Computed values

formula  case  theory  remark  result
bare (0001)-oriented β-Si3N4 surface  N atom (in C9H24HfN3; bonded to 2 C and Hf) of the adsorbed product of the step Hf(NEtMe)4 → Hf(NEtMe)3* + NEtMe*, surface concentration Γ = 0.67 nm⁻²  HSE06 ΔSCF on r2SCAN+rVV10 geometries  its lab check passed, but had no case like this; the surface is metastable, as it has a lower form; the product may have lower forms  N 1s core-level binding energy (CLBE, from the surface's pre-adsorption vacuum level, aligned to one measured peak) 404.58 eV; nitrogen 1s core-electron binding energy shift (ΔCEBE) from the same level in the substrate 1.92 eV
amorphous SiO2 bearing 4.1 OH groups per square nanometer  N atom (in C2H6NSn; bonded to 2 C and Sn) of the adsorbed product of the step O-H* + (O)2Sn(NMe2)2* → (O)3Sn(NMe2)* + HNMe2 (earlier: Sn(NMe2)4 binds at O-H and loses NMe2 as HNMe2, then the grafted group loses NMe2 as HNMe2 to another O-H), surface concentration Γ = 0.69 nm⁻²  PBEsol ΔSCF on r2SCAN+rVV10 geometries  its lab check passed, but had no case like this; one small patch, and a learned potential made the glass; the surface is metastable, as it has a lower form; the product may have lower forms  N 1s core-level binding energy (CLBE, from the surface's pre-adsorption vacuum level, aligned to one measured peak) 404.51 eV